First-principles data

SbSeCl (space group P3m1), sheet, 1 layer
functional: HSE12
remark: doubtful
EA: 4.23 eV

aluminum niobium oxide AlNbO₄ (space group P2/c), (001) surface plane, 4.9 Å slab
functional: r2SCAN meta-GGA
EA: 4.12 eV

CsMnBr3 (space group P63/mmc), (10-10) surface, 6.5 Å film
functional: DFT (PBEsol)
remark: not the ground state
EA: 3.40 eV

calcium gold bismuth selenide CaAuBiSe₃ (space group P2₁/m), (010) surface plane, 6.0 Å slab
functional: HSE06 hybrid DFT
EA: 2.93 eV

titanium tin platinum selenide TiSnPt₂Se₈ (space group Cm), sheet, 2-layer
functional: mBEEF
EA: 4.98 eV

Fr₂TaOCl₅(100) (space group I4mm), 3.5 Å slab
functional: r2SCAN meta-GGA
EA: 3.44 eV

cesium lanthanum telluride CsLaTe₂ (space group R3̄m), (112̄0) surface plane, 14.1 Å slab
functional: DFT (PBEsol)
EA: 2.70 eV

sodium beryllium phosphide NaBeP (space group P4/nmm), (100) surface plane, 7.5 Å slab
functional: r2SCAN meta-GGA
EA: 2.12 eV

francium lutetium sulfide FrLuS₂ (space group R3̄m), (112̄0) surface plane, 9.9 Å slab
functional: r2SCAN+SOC
EA: 1.69 eV

BaCdOS, (11-20) film, about 8 Å thick (on the ordered crystal's own axes), with Pb for the outermost Ba
functional: HSE06 hybrid DFT
EA: 2.63 eV

cesium thallium iodide CsTl₄I₅ (space group Immm), (100) surface plane, 9.9 Å slab
functional: GAM
EA: 2.33 eV

BeCd₂SeTe₂(010) (space group Imm2), 8.5 Å slab
functional: r2SCAN+D3(BJ)
EA: 3.60 eV